Calculated properties

ditungsten nitride [I41/amd, no. 141], freestanding 0.79-nm-thick (001)-oriented thin film, 12-layer slab, W termination on both surfaces, cleavage plane 0.14 Å above the next N plane, 300 K, transport along the higher-conductance in-plane ⟨100⟩ direction / r²SCAN (remark: not checked against measurements) / ballistic conductance per width 7.92 G₀/nm / ballistic conductance per cross-sectional area 0.781 ×10¹⁵ S/m² / ratio to the bulk's ballistic conductance per area 0.888 / ratio to the bulk's conductivity (at the same constant relaxation time) 1.00
silicon at the coincidence-lattice interface of iridium (111) with the aluminum-terminated (0001) face of α-phase Al2O3, most open Ir site, solute density 1/0.77 nm⁻², coincidence cell 3:1, twist 30°, ε(Al2O3) = -1.1%, -1.1% / r²SCAN (remark: not checked against measurements; an idealized interface, with no sites tried inside the Al2O3; the cell's two interfaces act on each other across the thin layer) / segregation energy from a substitutional site in bulk Ir (negative if bound) -0.50 eV
the aqueous cleavage of the Si-O bond of Si(OH)3-OAl(OH)3⁻ (a cluster model of a silicate of Al) by F⁻, 3 further explicit waters, etchant at 1 mol/L, associative path / r2SCAN-D4/SMD//B3LYP-D4 (remark: this method missed its lab check; continuum solvation is poor at so high a charge; the metal has fewer neighbors than in many solids, so may react far more easily than its film; the metal may hold too few waters; forms with a further bridge, which can be much lower, were left out) / Gibbs energy barrier at 25 °C (largest rise from the reactants or any minimum reached first) 80.0 kJ/mol / log10 of the Eyring rate per bond in s⁻¹ (25 °C, 1 mol/L of etchant) -1.2
W [Im-3m], randomly placed Rh atoms on W sites, 12.0 per 100 lattice sites / GGA-PBEsol / typical distance from Rh to the nearest Rh 2.84 Å / typical distance from Rh to the nearest W 2.66 Å / typical distance from W to the nearest W 2.67 Å
clean anatase TiO2(101), O atom (bonded to C, and to Ti of the surface) of intact adsorbed acetone, coverage = 0.86/nm2 / r2SCAN on r2SCAN+rVV10 geometries / Bader charge of O (ground state) -1.21 e / Bader charge of O (with the core hole, counting its charge) -0.71 e / adsorbate's gain of Bader electrons with the core hole (which overstates the charge transfer) 0.15
rutile germanium oxide [P42/mnm, no. 136], H interstitial, q = +1, defect density 1×10²⁰ cm⁻³, without phonon-carrier scattering, orientational average / r2SCAN + T-matrix and Boltzmann transport (remark: this method missed its lab check on dopants that give free carriers; the defect's scattering is probably a little low) / lattice thermal conductivity at 300 K (free paths limited by boundaries to 20 nm) 14.4 W/(m K) / lattice thermal conductivity at 300 K (free paths limited by boundaries to 100 nm) 25.9 W/(m K) / lattice thermal conductivity at 300 K (free paths limited by boundaries to 1000 nm) 39.8 W/(m K)
balanced reaction MoO2Br2(g) + 8/3 SiH3CH3(g) → MoSi2(s) + 2/3 SiBr3CH3(g) + 2 CO(g) + 7 H2(g) / rev-vdW-DF2 (remark: this method missed its lab check, putting depositions too far uphill) / electronic reaction energy 2.17 eV / reaction free energy with each gas at 1 bar (200 °C) -1.73 eV / reaction free energy with each gas at 1 bar (300 °C) -2.38 eV / reaction free energy with each gas at 1 bar (400 °C) -3.06 eV
OH-terminated amorphous InGaZnO4 (6.9 OH nm⁻²), O atom (in C4H11O3Si; bonded to H and Si; accepting an H bond from O, donating an H bond to O) of the adsorbed product of the step O-Si(OEt)3* + H2O → O-Si(OH)(OEt)2* + EtOH (earlier: Si(OEt)4 binds at O-H and loses OEt as EtOH), coverage = 0.86/nm2 / r2SCAN ΔSCF on r2SCAN+rVV10 geometries (remark: its lab check passed, but had no case like this; one small patch, and a learned potential made the glass; the surface is metastable, as it has a lower form; the product may have lower forms) / core-level O 1s binding energy (from the vacuum level of the adsorbate-free surface, calibrated to one measured line) 536.35 eV / core-level O 1s binding-energy shift (relative to the substrate's own line) 1.80 eV / initial-state part of the O 1s shift (relative to the substrate's own line) 0.01 eV / final-state (screening) part of the O 1s shift (relative to the substrate's own line) 1.79 eV
amorphous In-Ga-Zn oxide (In:Ga:Zn = 1:4:1), O atom (bonded to 1 In and 2 Ga; 2.82 Å from the defect) at an O vacancy (charge +2; the missing O was bonded to 2 Ga and 1 Zn; nearest metals Ga at 2.0 Å, Ga at 2.3 Å, Ga at 2.6 Å, Zn at 2.7 Å and In at 3.4 Å) / r²SCAN (remark: not checked against measurements; a learned potential made the glass; includes a lasting rearrangement of the glass; without the cell's charged background, about 0.2 eV higher per unit of positive charge; with the core hole its sign may differ) / initial-state O 1s binding-energy shift (relative to its element's mean in the defect-free film) 0.66 eV / initial-state O 1s binding-energy shift (relative to the same atom without the defect) 0.20 eV
amorphous In-Ga-Zn oxide (In:Ga:Zn = 4:1:1), In atom (bonded to 6 O; 2.68 Å from the defect) at interstitial H (charge -1; as a hydroxyl; nearest metals Ga at 2.5 Å, Ga at 2.5 Å, In at 2.6 Å, In at 2.7 Å and In at 2.8 Å) / LAK on r2SCAN geometries (remark: such values missed their lab check, which had only other elements; a learned potential made the glass; the structure isn't a minimum in HSE06; metals trap two of the electrons, and in HSE06 such forms are almost never as stable as charge +1) / quadrupole coupling C_Q of ¹¹⁵In -245 MHz
the aqueous cleavage of the Si-O bond of Si(CH2NH2)(OH)2-OSiH3 (a cluster model of a low-k film or a silane's monolayer) by acid hydrolysis with H3O⁺, 3 further explicit waters, etchant at 1 mol/L, associative path / ωB97M-V/C-PCM//B3LYP-D4 (remark: this method missed its lab check) / Gibbs energy of the reactant complex relative to the separated reactants (25 °C) -50.5 kJ/mol / Gibbs energy of the intermediate relative to the separated reactants (adduct, 25 °C) 27.3 kJ/mol / Gibbs energy of the product complex relative to the separated reactants (25 °C) -33.1 kJ/mol
SiHCl2 adsorbed on the Si-terminated Mo3Si(110) surface pre-covered by 5.9 I nm⁻², cell cross-section 1.35 nm^2 / rev-vdW-DF2 (remark: an adsorbed state may be short-lived) / shortest bond from adsorbate Si to surface Mo 2.56 Å / shortest bond from adsorbate Si to surface Si 2.91 Å / shortest bond from adsorbate Cl to surface Si 2.48 Å / longest Cl-Si bond length within the adsorbate 2.24 Å / Si-H bond length within the adsorbate 1.49 Å
Bi3SbTe6 [R-3m, no. 166], O interstitial, alloy with ordered site occupancies, growth conditions best suited to forming the defect, μ_O − μ_O(elemental) = -2.2 eV / r2SCAN+rVV10 with HSE06 band edges (remark: a lower state may be missing; not checked against measurements) / formation energy with Fermi level at valence band top (charge +2) 2.05 eV / formation energy with Fermi level at valence band top (charge 0) 1.45 eV / formation energy with Fermi level at valence band top (charge -1) 2.27 eV / formation energy with Fermi level at valence band top (charge -2) 2.34 eV / formation energy with Fermi level in mid gap 1.45 eV
bare (100)-oriented MgO surface, one impact of a neutral 50 eV Ar atom, normal incidence (polar angle 0°), impact parameter 0.1 Å to the highest atom (O), 0.09 Å to top O and 0.10 Å to Mg 2.1 Å below the top, slab temperature 0 K, at the force maximum on the projectile / r2SCAN molecular dynamics (remark: one trajectory, not a mean) / force on the projectile 33.9 eV/Å / distance from the projectile to the nearest O atom 1.36 Å / depth of the projectile (below the host's highest atom, negative above it) -0.94 Å / kinetic energy of the projectile 22.73 eV
ring opening of Si(OH)2O(SiH2O)2, a cluster model of strained SiO2, by H2F3⁻ in aqueous solution at the Si–O bond of Si(OH)2-O, 3 additional explicit H₂O, etchant at 1 mol L⁻¹, associative reaction path / LC-ωPBE-D3(BJ)/SMD//B3LYP-D4 (remark: this method missed its lab check) / Gibbs energy of the reactant complex relative to the separated reactants (25 °C) 14.6 kJ/mol / Gibbs energy of the first transition state relative to the separated reactants (Si-F forms and H transfer, 25 °C) 56.3 kJ/mol / Gibbs energy of the intermediate relative to the separated reactants (adduct, 25 °C) 31.9 kJ/mol / Gibbs energy of the second transition state relative to the separated reactants (Si-O breaks and H transfer, 25 °C) 46.0 kJ/mol / Gibbs energy of the product complex relative to the separated reactants (25 °C) 3.4 kJ/mol
hydroxylated bixbyite In2O3(111), OH_br density = 3.4 nm⁻² (br = bridging), reaction O-H* + InMe2(dmp) → O-InMe(dmp)* + CH4 (first ligand exchange; dmp = 3-dimethylaminopropyl), periodic surface cell, 1.78 nm² / r2SCAN+rVV10 (remark: not checked against measurements; a bond of the adsorbed molecule has already changed) / adsorption energy before reaction (negative if bound) -1.46 eV
aqueous Si-O scission with H3PO4 as the etching species (Si(OH)2F-OSi(OH)3 cluster for SiO2), 3 additional explicit H₂O, etchant at 1 mol L⁻¹, associative reaction path / LC-ωPBE-D3(BJ)/SMD//B3LYP-D4 (remark: this method missed its lab check) / Gibbs energy of the product complex relative to the separated reactants (25 °C) 33.0 kJ/mol
indium gallium oxide (amorphous, 1 In per 2 Ga), Ga atom (with a share of the trapped electrons; neighbours O at 1.87, 1.95 and 1.97 Å; nearest metal Ga at 2.42 Å; 1.6 Å from the defect) at an O vacancy (charge 0; the missing O was bonded to 3 Ga; nearest metals Ga at 1.4 Å, Ga at 1.6 Å, Ga at 2.3 Å, In at 3.2 Å and In at 3.7 Å) / r2SCAN ΔSCF (remark: not checked against measurements; a learned potential made the glass; includes a lasting rearrangement of the glass) / core-level Ga 2p binding-energy shift (relative to its element's mean in the defect-free film) -0.20 eV
Ge–N bond scission by HCl(aq) in the GeF3-NH2 cluster model of an oxidized Ge nitride surface, associative route in 1 M pre-associated etchant with 3 extra explicit solvent waters / DLPNO-CCSD(T)/CBS//B3LYP-D4 plus ωB97M-V/SMD solvation (remark: this method missed its lab check; no saddle was found, so a constrained structure stands in for it) / Gibbs energy of the first transition state relative to the separated reactants (Ge-Cl forms, 25 °C) 31.2 kJ/mol
initially bare Nb(110), after adsorbing 19.6 F per nm², 0.92 nm² cell / r2SCAN+rVV10 (remark: a rebuilt layer, which a real surface needn't reach) / mean Bader charge before the modification (surface Nb bonded to 3 F of the added atoms) -0.10 e / mean Bader charge after the modification (surface Nb bonded to 3 F of the added atoms) 0.72 e / mean length of the intact back bonds to Nb before the modification (surface Nb bonded to 3 F of the added atoms) 2.826 Å / mean length of the intact back bonds to Nb after the modification (surface Nb bonded to 3 F of the added atoms) 2.859 Å
near-interface V_Si at SiO2/relaxed Si0.25Ge0.75(001), in the Si0.25Ge0.75, 2.4 Å away from interface 1, site bonded to 2 germanium and 2 silicon atoms / HSE (remark: one site in one model; this method missed its lab check) / isotropic Ge-73 hyperfine coupling of the atom with the most spin (charge state -1) -127.5 MHz
zinc-blende GaP [F-43m], Mg on Ga's site next to O on P's site, charge -1, spin 1/2, about Cs symmetry, nucleus: O with 2 Ga at 1.94 Å and 1 Mg at 2.00 Å, part of the defect, 2.89 Å from the atom with the most spin / r2SCAN on HSE06 geometries (remark: in a test radical the isotropic part was over 25% off the all-electron value) / isotropic ¹⁷O hyperfine coupling a -129 MHz / axial ¹⁷O hyperfine coupling b (A∥ = a + 2b) -8.97 MHz
a-In–Ga–Zn–O with cation ratio In:Ga:Zn = 1:2:1, In atom (neighbours O at 2.12, 2.12, 2.15 and 2.23 Å; H at 2.29 Å; nearest metal Ga at 3.10 Å; 2.07 Å from the defect) with the most spin in its sphere at an O vacancy holding one H (charge 0; as H on metal; the missing O was bonded to 2 In and 1 Ga; nearest metals Ga at 2.0 Å, In at 2.1 Å, In at 2.2 Å, In at 3.2 Å and Zn at 3.3 Å) / r²SCAN (remark: not checked against measurements; a learned potential made the glass; it may ionize in a larger cell; this method's Ga and In couplings were 30 to 70% too small in two measured radicals; the isotropic part lacks core polarization; this form is never the stable one in HSE06) / isotropic ¹¹⁵In hyperfine coupling 3712 MHz / principal ¹¹⁵In hyperfine value (smallest in size) 3658 MHz / principal ¹¹⁵In hyperfine value (middle in size) 3662 MHz / principal ¹¹⁵In hyperfine value (largest in size) 3817 MHz
W at the Cu/TaN coincidence phase boundary, (111) plane of Cu against the Ta-terminated (0001) plane of WC-type TaN, one solute per 0.66 nm² of interface, lattice-matched at 4:3 surface cells with a 30° twist, mismatch strain of -0.6% and -0.6% taken up by TaN / r²SCAN (remark: not checked against measurements; an idealized interface, with no sites tried inside the TaN; the host has moments that may be an artifact; the conductor would break within itself first) / free-surface segregation energy from a substitutional site in bulk Cu (negative if bound) (solute on the Cu fracture surface) 0.02 eV
free-standing HfO2 slab (parent phase: tetragonal P42/nmc, orientation: (101), cation layers: 6), indexing cell: 3.6 × 3.6 × 5.2 Å, surfaces: bare, defects per 45 Å² cell: 2 Lu_Hf and 1 V_O, dopant position: outermost cation layer / r2SCAN+rVV10 (remark: this method missed its lab check; the doped film is only metastable; includes the doped film's leaving its phase with the dopants in the middle) / segregation energy from the film's middle (negative if favorable) -0.055 eV per Lu
uncovered (110) surface of SnO2 with the rutile structure, ordered monolayer of the carboxylic acid C13H26O2 (R-COOH → RCOO* + H*, R = dodecyl, H* on a surface anion) / BEEF-vdW on rev-vdW-DF2 geometries (remark: not checked against measurements; sensitive to the slab's thickness; a small difference, which magnifies errors) / reaction energy per added molecule (on going from 2.33 to 3.11 per nm², negative if favourable) -1.9 eV
molybdenum [Im-3m, no. 229], pair of substitutional manganese (replacing molybdenum) and interstitial nitrogen atoms, separated by 1.85 Å, 4 host atoms adjacent to both, 5 Mo around N, 108-site supercell / PBEsol on rescaled r2SCAN geometries (remark: not checked against measurements; the functionals find different magnetic states; the interaction reaches far, so further shells and periodic images may matter) / binding energy (positive if they attract) 0.978 eV
a-Na2Si2O5, reaction Na-O + NH3 → Na-NH2 + H-O of one molecule with one Na-O bond, lowest value found among bonds of this type / rev-vdW-DF2 on r2SCAN+rVV10 geometries (remark: barely checked against measurements; a learned potential made the glass; probably about 0.2 eV too low, to judge by coupled cluster on molecules; the search is unsure in glasses with a metal; includes a lasting rearrangement of the glass) / transition-state energy (relative to the free gas and the empty glass) 0.57 eV
tantalum diboride [P6/mmm, no. 191], Mn interstitial / optB86b-vdW on r2SCAN geometries (remark: not checked against measurements; it pushes an atom of B off its site) / solution energy (against bulk Mn) 5.00 eV
monoclinic ZrO2 [P21/c], Au on Zr's site, charge -2, spin 1/2, about C1 symmetry, nucleus: Zr with 7 O at 2.07 to 2.30 Å, 3.05 Å from the atom with the most spin / DD-PBE0 on HSE06 geometries (remark: hardly checked against measurements for such a metal; the isotropic part lacks core polarization) / axial ⁹¹Zr hyperfine coupling b (A∥ = a + 2b) -0.23 MHz
InMe3 adsorbed on GaN(10-10), with one OH on each top Ga and one H on each top N, associative (non-dissociative) adsorption at 1.01 nm⁻² / HSE06-D3//r2SCAN+rVV10 (remark: not checked against measurements; at best metastable, as a reacted form is lower in r2SCAN+rVV10) / adsorption energy (negative if bound) -1.07 eV
gallium zinc oxide (amorphous, 5 Ga per 1 Zn), O atom (bonded to 3 Ga; 2.86 Å from the defect) at interstitial H (charge -1; as H on metal; nearest metals Ga at 1.5 Å, Zn at 2.2 Å, Ga at 2.7 Å, Ga at 3.0 Å and Ga at 3.3 Å) / LAK on r2SCAN geometries (remark: such values missed their lab check; a learned potential made the glass; usually not the lowest form at this charge; includes a lasting rearrangement of the glass) / quadrupole coupling C_Q of ¹⁷O 6.03 MHz